Computed values

## Be2PbSiAs4 in I-4, temperature: 300, mass of: Pb, mass: 118.7
Boltzmann equation in r2SCAN, with Pb's mass set to 118.7 results
remark: without scattering by electrons
directionally averaged κL at 300 K from the r2SCAN phonon BTE with one element's mass altered: 26.69 W/m-K
lattice thermal conductivity along the most conductive direction at 300 K (BTE, r2SCAN, atomic mass of one element changed): 28.54 W/m-K
κ_lat along the lowest-conductivity axis (T = 300 K, BTE, r²SCAN, mass of one atomic species changed): 22.98 W/m-K
ratio of maximum to minimum directional lattice thermal conductivity at 300 K from the Boltzmann transport equation with r2SCAN and an altered atomic mass for one element: 1.24
orientationally averaged lattice thermal conductivity κl at 300 K with monoisotopic elements and mass substitution on one species (Peierls–Boltzmann equation, r2SCAN): 26.79 W/m-K
κL along a at 300 K (BTE, r2SCAN, one element's mass modified): 28.54 W/m-K

## CaFe2O4-type Co2CaO4, temperature: 300, mass of: Co, mass: 102.9
Boltzmann equation in r2SCAN, with Co's mass set to 102.9 results
directionally averaged κL at 300 K from the r2SCAN phonon BTE with one element's mass altered: 30.07 W/m-K
lattice thermal conductivity along the most conductive direction at 300 K (BTE, r2SCAN, atomic mass of one element changed): 54.27 W/m-K
κ_lat along the lowest-conductivity axis (T = 300 K, BTE, r²SCAN, mass of one atomic species changed): 17.45 W/m-K
ratio of maximum to minimum directional lattice thermal conductivity at 300 K from the Boltzmann transport equation with r2SCAN and an altered atomic mass for one element: 3.11
orientationally averaged lattice thermal conductivity κl at 300 K with monoisotopic elements and mass substitution on one species (Peierls–Boltzmann equation, r2SCAN): 30.43 W/m-K
mean relative phonon linewidth at 300 K (BTE, r2SCAN, one element's mass changed): 0.64 %

## ZnSrOTe in P63mc, temperature: 300, mass of: Sr, mass: 177.0
Boltzmann equation in r2SCAN, with Sr's mass set to 177 results
directionally averaged κL at 300 K from the r2SCAN phonon BTE with one element's mass altered: 4.41 W/m-K
lattice thermal conductivity along the most conductive direction at 300 K (BTE, r2SCAN, atomic mass of one element changed): 5.54 W/m-K
κ_lat along the lowest-conductivity axis (T = 300 K, BTE, r²SCAN, mass of one atomic species changed): 2.16 W/m-K
ratio of maximum to minimum directional lattice thermal conductivity at 300 K from the Boltzmann transport equation with r2SCAN and an altered atomic mass for one element: 2.57
orientationally averaged lattice thermal conductivity κl at 300 K with monoisotopic elements and mass substitution on one species (Peierls–Boltzmann equation, r2SCAN): 4.48 W/m-K
mean relative phonon linewidth at 300 K (BTE, r2SCAN, one element's mass changed): 1.53 %

## ZnMg2O3 in P-3m1, temperature: 300, mass of: Zn, mass: 24.3
Boltzmann equation in r2SCAN, with Zn's mass set to 24.3 results
directionally averaged κL at 300 K from the r2SCAN phonon BTE with one element's mass altered: 23.74 W/m-K
lattice thermal conductivity along the most conductive direction at 300 K (BTE, r2SCAN, atomic mass of one element changed): 25.33 W/m-K
κ_lat along the lowest-conductivity axis (T = 300 K, BTE, r²SCAN, mass of one atomic species changed): 20.57 W/m-K
ratio of maximum to minimum directional lattice thermal conductivity at 300 K from the Boltzmann transport equation with r2SCAN and an altered atomic mass for one element: 1.23
orientationally averaged lattice thermal conductivity κl at 300 K with monoisotopic elements and mass substitution on one species (Peierls–Boltzmann equation, r2SCAN): 25.10 W/m-K
mean relative phonon linewidth at 300 K (BTE, r2SCAN, one element's mass changed): 1.33 %

## CdAlSbTe in R3m, temperature: 300, mass of: Cd, mass: 21.1
Boltzmann equation in r2SCAN+rVV10, with Cd's mass set to 21.1 results
directionally averaged κL at 300 K from the r2SCAN phonon BTE with one element's mass altered: 11.61 W/m-K
lattice thermal conductivity along the most conductive direction at 300 K (BTE, r2SCAN, atomic mass of one element changed): 12.14 W/m-K
κ_lat along the lowest-conductivity axis (T = 300 K, BTE, r²SCAN, mass of one atomic species changed): 10.54 W/m-K
ratio of maximum to minimum directional lattice thermal conductivity at 300 K from the Boltzmann transport equation with r2SCAN and an altered atomic mass for one element: 1.15
orientationally averaged lattice thermal conductivity κl at 300 K with monoisotopic elements and mass substitution on one species (Peierls–Boltzmann equation, r2SCAN): 11.91 W/m-K
mean relative phonon linewidth at 300 K (BTE, r2SCAN, one element's mass changed): 1.14 %

## BeCu2GeTe4 in I-4, temperature: 300, mass of: Te, mass: 79.0
Boltzmann equation in r2SCAN, with Te's mass set to 79 results
directionally averaged κL at 300 K from the r2SCAN phonon BTE with one element's mass altered: 9.72 W/m-K
lattice thermal conductivity along the most conductive direction at 300 K (BTE, r2SCAN, atomic mass of one element changed): 9.74 W/m-K
κ_lat along the lowest-conductivity axis (T = 300 K, BTE, r²SCAN, mass of one atomic species changed): 9.71 W/m-K
ratio of maximum to minimum directional lattice thermal conductivity at 300 K from the Boltzmann transport equation with r2SCAN and an altered atomic mass for one element: 1.00
orientationally averaged lattice thermal conductivity κl at 300 K with monoisotopic elements and mass substitution on one species (Peierls–Boltzmann equation, r2SCAN): 9.89 W/m-K
mean relative phonon linewidth at 300 K (BTE, r2SCAN, one element's mass changed): 1.08 %

## SiTeS in P21/c, temperature: 300, mass of: Si, mass: 72.6
Boltzmann equation in r2SCAN+D4, with Si's mass set to 72.6 results
directionally averaged κL at 300 K from the r2SCAN phonon BTE with one element's mass altered: 1.68 W/m-K
lattice thermal conductivity along the most conductive direction at 300 K (BTE, r2SCAN, atomic mass of one element changed): 2.91 W/m-K
κ_lat along the lowest-conductivity axis (T = 300 K, BTE, r²SCAN, mass of one atomic species changed): 0.62 W/m-K
ratio of maximum to minimum directional lattice thermal conductivity at 300 K from the Boltzmann transport equation with r2SCAN and an altered atomic mass for one element: 4.70
orientationally averaged lattice thermal conductivity κl at 300 K with monoisotopic elements and mass substitution on one species (Peierls–Boltzmann equation, r2SCAN): 1.71 W/m-K
mean relative phonon linewidth at 300 K (BTE, r2SCAN, one element's mass changed): 1.37 %

## CsYSe2O6 in Pa-3, temperature: 300, mass of: Cs, mass: 39.1
Boltzmann equation in r2SCAN, with Cs's mass set to 39.1 results
directionally averaged κL at 300 K from the r2SCAN phonon BTE with one element's mass altered: 1.01 W/m-K
lattice thermal conductivity along the most conductive direction at 300 K (BTE, r2SCAN, atomic mass of one element changed): 1.01 W/m-K
κ_lat along the lowest-conductivity axis (T = 300 K, BTE, r²SCAN, mass of one atomic species changed): 1.01 W/m-K
ratio of maximum to minimum directional lattice thermal conductivity at 300 K from the Boltzmann transport equation with r2SCAN and an altered atomic mass for one element: 1.00
orientationally averaged lattice thermal conductivity κl at 300 K with monoisotopic elements and mass substitution on one species (Peierls–Boltzmann equation, r2SCAN): 1.02 W/m-K
mean relative phonon linewidth at 300 K (BTE, r2SCAN, one element's mass changed): 4.35 %

## ZnInAsSe in Pmn21, temperature: 300, mass of: In, mass: 25.0
Boltzmann equation in r2SCAN, with In's mass set to 25 results
directionally averaged κL at 300 K from the r2SCAN phonon BTE with one element's mass altered: 11.27 W/m-K
lattice thermal conductivity along the most conductive direction at 300 K (BTE, r2SCAN, atomic mass of one element changed): 12.16 W/m-K
κ_lat along the lowest-conductivity axis (T = 300 K, BTE, r²SCAN, mass of one atomic species changed): 10.63 W/m-K
ratio of maximum to minimum directional lattice thermal conductivity at 300 K from the Boltzmann transport equation with r2SCAN and an altered atomic mass for one element: 1.14
orientationally averaged lattice thermal conductivity κl at 300 K with monoisotopic elements and mass substitution on one species (Peierls–Boltzmann equation, r2SCAN): 11.54 W/m-K
mean relative phonon linewidth at 300 K (BTE, r2SCAN, one element's mass changed): 1.04 %

## CdGa4Sb4S in R3m, temperature: 300, mass of: S, mass: 79.0
Boltzmann equation in r2SCAN+rVV10, with S's mass set to 79 results
directionally averaged κL at 300 K from the r2SCAN phonon BTE with one element's mass altered: 10.32 W/m-K
lattice thermal conductivity along the most conductive direction at 300 K (BTE, r2SCAN, atomic mass of one element changed): 11.74 W/m-K
κ_lat along the lowest-conductivity axis (T = 300 K, BTE, r²SCAN, mass of one atomic species changed): 7.49 W/m-K
ratio of maximum to minimum directional lattice thermal conductivity at 300 K from the Boltzmann transport equation with r2SCAN and an altered atomic mass for one element: 1.57
orientationally averaged lattice thermal conductivity κl at 300 K with monoisotopic elements and mass substitution on one species (Peierls–Boltzmann equation, r2SCAN): 10.50 W/m-K
mean relative phonon linewidth at 300 K (BTE, r2SCAN, one element's mass changed): 0.85 %

## ordered Mg0.5Hg0.5Se in Pmn21, temperature: 300, mass of: Hg, mass: 112.4
Boltzmann equation in r2SCAN+rVV10, with Hg's mass set to 112.4 results
directionally averaged κL at 300 K from the r2SCAN phonon BTE with one element's mass altered: 0.94 W/m-K
lattice thermal conductivity along the most conductive direction at 300 K (BTE, r2SCAN, atomic mass of one element changed): 1.27 W/m-K
κ_lat along the lowest-conductivity axis (T = 300 K, BTE, r²SCAN, mass of one atomic species changed): 0.65 W/m-K
ratio of maximum to minimum directional lattice thermal conductivity at 300 K from the Boltzmann transport equation with r2SCAN and an altered atomic mass for one element: 1.96
orientationally averaged lattice thermal conductivity κl at 300 K with monoisotopic elements and mass substitution on one species (Peierls–Boltzmann equation, r2SCAN): 0.95 W/m-K
mean relative phonon linewidth at 300 K (BTE, r2SCAN, one element's mass changed): 6.47 %

## ytterbium(II) fluoride in Fm-3m, temperature: 300, mass of: Yb, mass: 152.0
Boltzmann equation in r2SCAN, with Yb's mass set to 152 results
remark: without scattering by electrons
directionally averaged κL at 300 K from the r2SCAN phonon BTE with one element's mass altered: 4.56 W/m-K
lattice thermal conductivity along the most conductive direction at 300 K (BTE, r2SCAN, atomic mass of one element changed): 4.56 W/m-K
κ_lat along the lowest-conductivity axis (T = 300 K, BTE, r²SCAN, mass of one atomic species changed): 4.56 W/m-K
ratio of maximum to minimum directional lattice thermal conductivity at 300 K from the Boltzmann transport equation with r2SCAN and an altered atomic mass for one element: 1.00
orientationally averaged lattice thermal conductivity κl at 300 K with monoisotopic elements and mass substitution on one species (Peierls–Boltzmann equation, r2SCAN): 4.57 W/m-K
κL along a at 300 K (BTE, r2SCAN, one element's mass modified): 4.56 W/m-K

## Al2Si2O7 in P21/c, temperature: 300, mass of: Al, mass: 114.8
Boltzmann equation in r2SCAN, with Al's mass set to 114.8 results
directionally averaged κL at 300 K from the r2SCAN phonon BTE with one element's mass altered: 14.98 W/m-K
lattice thermal conductivity along the most conductive direction at 300 K (BTE, r2SCAN, atomic mass of one element changed): 17.64 W/m-K
κ_lat along the lowest-conductivity axis (T = 300 K, BTE, r²SCAN, mass of one atomic species changed): 12.79 W/m-K
ratio of maximum to minimum directional lattice thermal conductivity at 300 K from the Boltzmann transport equation with r2SCAN and an altered atomic mass for one element: 1.38
orientationally averaged lattice thermal conductivity κl at 300 K with monoisotopic elements and mass substitution on one species (Peierls–Boltzmann equation, r2SCAN): 14.99 W/m-K
mean relative phonon linewidth at 300 K (BTE, r2SCAN, one element's mass changed): 1.14 %

## Cu3GaS4 in I-42m, temperature: 300, mass of: Ga, mass: 165.0
Boltzmann equation in r2SCAN, with Ga's mass set to 165 results
remark: without scattering by electrons; metallic, and in good metals electrons carry most of the heat; the lattice part leaves out scattering by electrons, so may be too high
directionally averaged κL at 300 K from the r2SCAN phonon BTE with one element's mass altered: 17.04 W/m-K
lattice thermal conductivity along the most conductive direction at 300 K (BTE, r2SCAN, atomic mass of one element changed): 17.61 W/m-K
κ_lat along the lowest-conductivity axis (T = 300 K, BTE, r²SCAN, mass of one atomic species changed): 16.75 W/m-K
ratio of maximum to minimum directional lattice thermal conductivity at 300 K from the Boltzmann transport equation with r2SCAN and an altered atomic mass for one element: 1.05
orientationally averaged lattice thermal conductivity κl at 300 K with monoisotopic elements and mass substitution on one species (Peierls–Boltzmann equation, r2SCAN): 17.80 W/m-K
κL along a at 300 K (BTE, r2SCAN, one element's mass modified): 16.75 W/m-K

## ordered Mg0.4Hg0.2Zn0.4Se in C2, temperature: 300, grain: 20, mass of: Hg, mass: 65.4
Boltzmann equation in r2SCAN, with Hg's mass set to 65.4 results
directionally averaged κL at 300 K from the r2SCAN phonon BTE with one element's mass altered: 4.34 W/m-K
lattice thermal conductivity along the most conductive direction at 300 K (BTE, r2SCAN, atomic mass of one element changed): 4.70 W/m-K
κ_lat along the lowest-conductivity axis (T = 300 K, BTE, r²SCAN, mass of one atomic species changed): 4.04 W/m-K
ratio of maximum to minimum directional lattice thermal conductivity at 300 K from the Boltzmann transport equation with r2SCAN and an altered atomic mass for one element: 1.16
orientationally averaged lattice thermal conductivity κl at 300 K with monoisotopic elements and mass substitution on one species (Peierls–Boltzmann equation, r2SCAN): 4.41 W/m-K
mean relative phonon linewidth at 300 K (BTE, r2SCAN, one element's mass changed): 1.43 %

## ordered Ga0.2Al0.8Sb in I-4, temperature: 300, mass of: Ga, mass: 27.0
Boltzmann equation in r2SCAN+rVV10, with Ga's mass set to 27 results
directionally averaged κL at 300 K from the r2SCAN phonon BTE with one element's mass altered: 47.85 W/m-K
lattice thermal conductivity along the most conductive direction at 300 K (BTE, r2SCAN, atomic mass of one element changed): 48.57 W/m-K
κ_lat along the lowest-conductivity axis (T = 300 K, BTE, r²SCAN, mass of one atomic species changed): 46.40 W/m-K
ratio of maximum to minimum directional lattice thermal conductivity at 300 K from the Boltzmann transport equation with r2SCAN and an altered atomic mass for one element: 1.05
orientationally averaged lattice thermal conductivity κl at 300 K with monoisotopic elements and mass substitution on one species (Peierls–Boltzmann equation, r2SCAN): 49.26 W/m-K
mean relative phonon linewidth at 300 K (BTE, r2SCAN, one element's mass changed): 0.20 %